Calculated properties

At the LAK on r²SCAN geometries level, an In atom (neighbours O at 2.09, 2.13, 2.20, 2.25, 2.30 and 2.44 Å; nearest metal Zn at 2.88 Å; 3.87 Å from the defect) at an O vacancy (charge +1; the missing O was bonded to 1 In and 3 Zn; nearest metals In at 2.1 Å, Zn at 2.1 Å, Zn at 2.4 Å, Zn at 3.0 Å and Zn at 3.1 Å) in amorphous InGaZnO4 of low density (4.75 g/cm³) (remark: a learned potential made the glass; it may ionize in a larger cell; this form is never the stable one in HSE06) shows a site-projected s spin magnetisation (PAW sphere) of 0.004 electrons, an α minus β p-electron population in the atom's PAW sphere of -0.001 electrons and a d-orbital spin population in the atom's PAW sphere of 0.000 electrons.
According to LAK on r²SCAN geometries, a Ga atom (neighbours O at 1.80, 1.90 and 1.98 Å; nearest metal In at 2.99 Å; 1.69 Å from the defect) with the most spin in its sphere at an O vacancy holding one H (charge 0; as H on metal; the missing O was bonded to 3 In and 1 Zn; nearest metals Ga at 1.7 Å, In at 1.8 Å, In at 2.3 Å, Zn at 2.9 Å and In at 3.6 Å) in amorphous In-Ga-Zn-O (In:Ga:Zn = 2:1:1) (remark: a learned potential made the glass; this form is never the stable one in HSE06) has a site-projected s spin magnetisation (PAW sphere) of 0.126 electrons, an α minus β p-electron population in the atom's PAW sphere of 0.108 electrons and a d-orbital spin population in the atom's PAW sphere of 0.001 electrons.
At the r²SCAN level, a Zn atom (neighbours O at 1.91, 1.94 and 1.95 Å; nearest metal Ga at 3.03 Å; 2.52 Å from the defect) at an O vacancy holding one H (charge 0; as H on metal; the missing O was bonded to 1 In and 2 Zn; nearest metals Zn at 1.8 Å, In at 2.2 Å, Zn at 2.5 Å, Zn at 2.8 Å and Zn at 3.0 Å) in amorphous In-Ga-Zn-O (In:Ga:Zn = 1:3:6) (remark: a learned potential made the glass; it may ionize in a larger cell; this form is never the stable one in HSE06) shows a site-projected s spin magnetisation (PAW sphere) of 0.027 electrons, an α minus β p-electron population in the atom's PAW sphere of 0.026 electrons and a d-orbital spin population in the atom's PAW sphere of 0.008 electrons.
According to HSE06 on r²SCAN geometries, an O atom (neighbours Zn at 2.07 Å (which has 4 O), In at 2.09 Å (4 O), In at 2.13 Å (5 O), In at 2.64 Å (5 O); 2.39 Å from the defect) at an O vacancy (charge +1; the missing O was bonded to 2 In and 1 Zn; nearest metals Zn at 1.7 Å, In at 1.8 Å, In at 2.3 Å, In at 3.3 Å and Zn at 3.6 Å) in a-InZnO (In:Zn = 1:2) (remark: a learned potential made the glass; this form is never the stable one in HSE06) has a site-projected s spin magnetisation (PAW sphere) of 0.005 electrons and an α minus β p-electron population in the atom's PAW sphere of 0.046 electrons.
At the r²SCAN level, an In atom (neighbours O at 2.15, 2.18, 2.18, 2.20, 2.23 and 2.41 Å; nearest metal Zn at 3.11 Å; 5.15 Å from the defect) at an O vacancy (charge +1; the missing O was bonded to 2 In and 1 Zn; nearest metals In at 1.5 Å, In at 2.5 Å, Zn at 2.7 Å, Ga at 3.2 Å and In at 3.5 Å) in amorphous In-Ga-Zn-O (In:Ga:Zn = 3:1:1) (remark: a learned potential made the glass; this form is never the stable one in HSE06) shows a site-projected s spin magnetisation (PAW sphere) of 0.003 electrons, an α minus β p-electron population in the atom's PAW sphere of 0.002 electrons and a d-orbital spin population in the atom's PAW sphere of 0.001 electrons.
At the r²SCAN level, a Ga atom (neighbours O at 1.83, 1.83 and 1.92 Å; nearest metal Ga at 2.61 Å; 4.38 Å from the defect) with the most spin in its sphere at an O vacancy holding one H (charge 0; as H on metal; the missing O was bonded to 3 Ga; nearest metals Ga at 1.8 Å, Ga at 1.9 Å, Ga at 2.3 Å, Zn at 3.1 Å and Zn at 3.2 Å) in a-GaZnO (Ga:Zn = 1:1) (remark: a learned potential made the glass; this form is never the stable one in HSE06) shows a site-projected s spin magnetisation (PAW sphere) of 0.083 electrons, an α minus β p-electron population in the atom's PAW sphere of 0.096 electrons and a d-orbital spin population in the atom's PAW sphere of 0.012 electrons.
According to r²SCAN, an H atom (neighbours Ga at 1.56 Å (which has 2 O); nearest O at 2.41 and 2.59 Å) at an O vacancy holding one H (charge 0; as H on metal; the missing O was bonded to 3 Ga; nearest metals Ga at 1.1 Å, Ga at 1.8 Å, Ga at 3.0 Å, Ga at 3.5 Å and Ga at 3.7 Å) in amorphous Ga2O3 (remark: a learned potential made the glass; this form is never the stable one in HSE06) has a site-projected s spin magnetisation (PAW sphere) of 0.081 electrons.
According to r²SCAN, a Zn atom (neighbours O at 1.89, 1.90 and 1.97 Å; nearest metal Ga at 2.89 Å; 2.1 Å from the defect) at an O vacancy (charge +1; the missing O was bonded to 1 In, 1 Ga and 1 Zn; nearest metals Ga at 1.9 Å, Zn at 2.1 Å, Zn at 2.6 Å, In at 3.0 Å and Ga at 3.7 Å) in amorphous In-Ga-Zn oxide (In:Ga:Zn = 2:1:2) (remark: a learned potential made the glass; this form is never the stable one in HSE06) has a site-projected s spin magnetisation (PAW sphere) of 0.023 electrons, an α minus β p-electron population in the atom's PAW sphere of 0.041 electrons and a d-orbital spin population in the atom's PAW sphere of 0.015 electrons.
According to LAK on r²SCAN geometries, a Ga atom (neighbours O at 1.81, 1.82, 1.87 and 1.89 Å; nearest metal Ga at 3.02 Å; 5.18 Å from the defect) at an O vacancy holding one H (charge 0; as H on metal; the missing O was bonded to 3 Ga; nearest metals Ga at 1.8 Å, Ga at 1.9 Å, Ga at 2.8 Å, Ga at 2.9 Å and Zn at 3.4 Å) in a-GaZnO (Ga:Zn = 5:1) (remark: a learned potential made the glass; the structure isn't a minimum in HSE06; this form is never the stable one in HSE06) has a site-projected s spin magnetisation (PAW sphere) of 0.002 electrons, an α minus β p-electron population in the atom's PAW sphere of 0.002 electrons and a d-orbital spin population in the atom's PAW sphere of 0.001 electrons.
At the r²SCAN level, an O atom (neighbours Zn at 2.01 Å (which has 4 O), Zn at 2.03 Å (4 O), In at 2.20 Å (5 O), In at 2.32 Å (6 O); 3.14 Å from the defect) at an O vacancy (charge +1; the missing O was bonded to 4 Zn; nearest metals Zn at 1.9 Å, Zn at 2.1 Å, Zn at 2.3 Å, Zn at 2.4 Å and Zn at 3.4 Å) in a-InZnO (In:Zn = 1:3) (remark: a learned potential made the glass; the structure isn't a minimum in HSE06; it may ionize in a larger cell; this form is never the stable one in HSE06) shows a site-projected s spin magnetisation (PAW sphere) of 0.004 electrons and an α minus β p-electron population in the atom's PAW sphere of 0.028 electrons.
According to HSE06 on r²SCAN geometries, a Ga atom (neighbours O at 1.82, 1.88, 1.88 and 1.88 Å; nearest metal Ga at 3.02 Å; 4.72 Å from the defect) at an O vacancy holding one H (charge 0; as H on metal; the missing O was bonded to 1 In and 2 Ga; nearest metals Ga at 1.9 Å, In at 2.1 Å, Ga at 2.1 Å, Ga at 3.1 Å and Ga at 3.6 Å) in amorphous In-Ga oxide (In:Ga = 1:5) (remark: a learned potential made the glass; this form is never the stable one in HSE06) has a site-projected s spin magnetisation (PAW sphere) of 0.006 electrons, an α minus β p-electron population in the atom's PAW sphere of 0.006 electrons and a d-orbital spin population in the atom's PAW sphere of 0.002 electrons.
According to LAK on r²SCAN geometries, a Ga atom (neighbours O at 1.86, 1.87, 1.88, 1.94 and 2.35 Å; nearest metal Ga at 3.10 Å; 2.8 Å from the defect) at interstitial H (charge 0; as H on metal; nearest metals Ga at 2.0 Å, Ga at 2.7 Å, Ga at 2.8 Å, Ga at 3.0 Å and Ga at 3.1 Å) in a-InGaO (In:Ga = 1:2) (remark: a learned potential made the glass; this form is never the stable one in HSE06) has a site-projected s spin magnetisation (PAW sphere) of -0.001 electrons, an α minus β p-electron population in the atom's PAW sphere of -0.002 electrons and a d-orbital spin population in the atom's PAW sphere of -0.001 electrons.
At the r²SCAN level, a Zn atom (neighbours O at 1.89, 1.99 and 2.06 Å; nearest metal Zn at 2.82 Å; 2.08 Å from the defect) with the most spin in its sphere at an O vacancy (charge +1; the missing O was bonded to 1 In, 1 Ga and 2 Zn; nearest metals Zn at 2.1 Å, Zn at 2.1 Å, In at 2.5 Å, Ga at 2.9 Å and Ga at 3.2 Å) in amorphous In-Ga-Zn-O (In:Ga:Zn = 3:1:2) (remark: a learned potential made the glass; it may ionize in a larger cell; this form is never the stable one in HSE06) shows a site-projected s spin magnetisation (PAW sphere) of 0.063 electrons, an α minus β p-electron population in the atom's PAW sphere of 0.047 electrons and a d-orbital spin population in the atom's PAW sphere of -0.002 electrons.
According to r²SCAN, an O atom (neighbours Zn at 1.88 Å (which has 4 O), Zn at 1.98 Å (4 O), Ga at 2.09 Å (4 O), Zn at 2.10 Å (4 O); 3.03 Å from the defect) at an O vacancy (charge +1; the missing O was bonded to 1 Ga and 3 Zn; nearest metals Ga at 1.9 Å, Zn at 2.2 Å, Zn at 2.3 Å, Zn at 2.5 Å and Zn at 3.5 Å) in a-GaZnO (Ga:Zn = 1:2) (remark: a learned potential made the glass; it may ionize in a larger cell; this form is never the stable one in HSE06) has a site-projected s spin magnetisation (PAW sphere) of 0.010 electrons and an α minus β p-electron population in the atom's PAW sphere of 0.041 electrons.
According to r²SCAN, a Ga atom (neighbours O at 1.84, 1.85 and 1.88 Å; nearest metal Ga at 2.88 Å; 1.62 Å from the defect) with the most spin in its sphere at an O vacancy (charge +1; the missing O was bonded to 2 Ga and 1 Zn; nearest metals Ga at 1.6 Å, Zn at 2.0 Å, Ga at 2.5 Å, Zn at 2.9 Å and Ga at 3.1 Å) in a-GaZnO (Ga:Zn = 2:1) (remark: a learned potential made the glass; this form is never the stable one in HSE06) has a site-projected s spin magnetisation (PAW sphere) of 0.128 electrons, an α minus β p-electron population in the atom's PAW sphere of 0.126 electrons and a d-orbital spin population in the atom's PAW sphere of 0.005 electrons.
According to LAK on r²SCAN geometries, an In atom (neighbours O at 2.10, 2.12, 2.15, 2.17, 2.20 and 2.37 Å; nearest metal Zn at 2.89 Å; 5.36 Å from the defect) at an O vacancy holding one H (charge 0; as H on metal; the missing O was bonded to 2 In and 1 Ga; nearest metals Zn at 1.7 Å, Ga at 1.9 Å, In at 2.4 Å, In at 2.5 Å and In at 3.8 Å) in amorphous In-Ga-Zn-O (In:Ga:Zn = 1:2:1) (remark: a learned potential made the glass; it may ionize in a larger cell; this form is never the stable one in HSE06) has a site-projected s spin magnetisation (PAW sphere) of 0.006 electrons, an α minus β p-electron population in the atom's PAW sphere of 0.003 electrons and a d-orbital spin population in the atom's PAW sphere of 0.001 electrons.
According to HSE06 on r²SCAN geometries, an In atom (neighbours O at 2.08, 2.12, 2.12, 2.14 and 2.57 Å; nearest metal Zn at 3.08 Å; 4.21 Å from the defect) at an O vacancy (charge +1; the missing O was bonded to 1 In, 1 Ga and 2 Zn; nearest metals Zn at 1.7 Å, Zn at 2.0 Å, In at 2.3 Å, Ga at 2.9 Å and Ga at 3.7 Å) in amorphous In-Ga-Zn oxide (In:Ga:Zn = 1:1:2) (remark: a learned potential made the glass; this form is never the stable one in HSE06) has a site-projected s spin magnetisation (PAW sphere) of 0.003 electrons, an α minus β p-electron population in the atom's PAW sphere of 0.001 electrons and a d-orbital spin population in the atom's PAW sphere of 0.000 electrons.
According to HSE06 on r²SCAN geometries, a Zn atom (neighbours O at 1.89, 1.89, 2.15 and 2.32 Å; nearest metal Ga at 2.79 Å; 4.29 Å from the defect) at an O vacancy (charge +1; the missing O was bonded to 1 In and 2 Ga; nearest metals Ga at 1.7 Å, Ga at 2.2 Å, In at 2.5 Å, Ga at 3.1 Å and Ga at 3.4 Å) in amorphous In-Ga-Zn oxide (In:Ga:Zn = 1:4:1) (remark: a learned potential made the glass; this form is never the stable one in HSE06) has a site-projected s spin magnetisation (PAW sphere) of 0.003 electrons, an α minus β p-electron population in the atom's PAW sphere of 0.001 electrons and a d-orbital spin population in the atom's PAW sphere of 0.001 electrons.
According to HSE06 on r²SCAN geometries, an In atom (neighbours O at 2.05, 2.10, 2.13, 2.15 and 2.27 Å; nearest metal In at 3.15 Å; 4.4 Å from the defect) at an O vacancy (charge +1; the missing O was bonded to 3 In; nearest metals In at 1.9 Å, In at 2.0 Å, In at 2.9 Å, In at 3.6 Å and In at 3.7 Å) in In₂O₃ (amorphous) (remark: a learned potential made the glass; it may ionize in a larger cell; this form is never the stable one in HSE06) has a site-projected s spin magnetisation (PAW sphere) of 0.005 electrons, an α minus β p-electron population in the atom's PAW sphere of 0.003 electrons and a d-orbital spin population in the atom's PAW sphere of 0.001 electrons.
At the HSE06 on r²SCAN geometries level, an O atom (neighbours Zn at 2.00 Å (which has 4 O), Zn at 2.00 Å (4 O), Zn at 2.06 Å (4 O), In at 2.25 Å (5 O); 2.62 Å from the defect) at interstitial H (charge 0; as H on metal; nearest metals Zn at 1.8 Å, Zn at 1.9 Å, Zn at 2.9 Å, Zn at 2.9 Å and Ga at 3.2 Å) in amorphous In-Ga-Zn-O (In:Ga:Zn = 1:1:4) (remark: a learned potential made the glass; this form is never the stable one in HSE06) shows a site-projected s spin magnetisation (PAW sphere) of 0.003 electrons and an α minus β p-electron population in the atom's PAW sphere of 0.044 electrons.
At the LAK on r²SCAN geometries level, a Ga atom (neighbours O at 1.80, 1.91, 2.02, 2.03 and 2.04 Å; nearest metal Ga at 2.82 Å; 3.0 Å from the defect) at interstitial H (charge 0; as H on metal; nearest metals Zn at 2.0 Å, Zn at 2.1 Å, Ga at 2.8 Å, Zn at 2.9 Å and Ga at 3.0 Å) in amorphous In-Ga-Zn oxide (In:Ga:Zn = 2:2:1) (remark: a learned potential made the glass; this form is never the stable one in HSE06) shows a site-projected s spin magnetisation (PAW sphere) of -0.002 electrons, an α minus β p-electron population in the atom's PAW sphere of -0.001 electrons and a d-orbital spin population in the atom's PAW sphere of 0.001 electrons.
According to LAK on r²SCAN geometries, an In atom (neighbours O at 2.09, 2.13, 2.14, 2.20, 2.26 and 2.47 Å; nearest metal In at 3.01 Å; 3.71 Å from the defect) at interstitial H (charge 0; as H on metal; nearest metals In at 2.0 Å, In at 2.1 Å, Zn at 3.1 Å, In at 3.2 Å and In at 3.5 Å) in a-InZnO (In:Zn = 5:1) (remark: a learned potential made the glass; the structure isn't a minimum in HSE06; this form is never the stable one in HSE06) has a site-projected s spin magnetisation (PAW sphere) of -0.003 electrons, an α minus β p-electron population in the atom's PAW sphere of -0.002 electrons and a d-orbital spin population in the atom's PAW sphere of 0.002 electrons.
At the HSE06 on r²SCAN geometries level, an O atom (neighbours Ga at 1.88 Å (which has 4 O), Zn at 1.95 Å (4 O), Zn at 2.13 Å (5 O), Zn at 2.25 Å (5 O); 2.31 Å from the defect) at interstitial H (charge 0; as H on metal; nearest metals Zn at 1.7 Å, Ga at 2.8 Å, Ga at 2.8 Å, Zn at 3.0 Å and Zn at 3.1 Å) in amorphous In-Ga-Zn oxide (In:Ga:Zn = 1:3:2) (remark: a learned potential made the glass; the structure isn't a minimum in HSE06; this form is never the stable one in HSE06) shows a site-projected s spin magnetisation (PAW sphere) of 0.007 electrons and an α minus β p-electron population in the atom's PAW sphere of 0.137 electrons.